crystal, case, functional, remark, initial-state Ga 1s core-level binding energy shift relative to the Ga average in the defect-free film [eV], change in the atom's initial-state Ga 1s binding energy on introducing the defect [eV]
amorphous phase of InGaZnO4 (3 K/ps quench), "Ga atom (bonded to 4 O; 3.81 Å from the defect) at an O vacancy (charge +2; the missing O was bonded to 1 In and 1 Ga; nearest metals In at 2.3 Å, Zn at 2.9 Å, Ga at 3.1 Å, In at 3.2 Å and In at 3.3 Å)", r2SCAN meta-GGA, "not checked against measurements; a learned potential made the glass; includes a lasting rearrangement of the glass; without the cell's charged background, about 0.2 eV higher per unit of positive charge; with the core hole its sign may differ", 0.15, 0.21